| compound | space group | method | remark | ω_max(Γ) [cm⁻¹] |
|---|---|---|---|---|
| ZrMnC | I4̄m2, tetragonal | PET-OMat-S (machine-learned potential) | without LO-TO splitting | 703 |